Calculated properties

Q: What does PBEsol ΔSCF on r2SCAN+rVV10 geometries give for a surface Hf atom (bonded to 6 O, and to O of the adsorbate; 3.0 Å below the adsorbate-free surface's top heavy atom) beside intact adsorbed BuOH on amorphous HfO2 with 6.7 OH groups/nm² (adsorbate coverage of 0.84 per nm²) (remark: its lab check passed, but had no case like this; one small patch, and a learned potential made the glass; its calibration, in a metal, may not carry over; less sure for a transition metal in a compound)?
A: The Hf 4f7/2 BE (vs. E_vac of the adsorbate-free surface, one-point calibration to experiment) is 20.58 eV.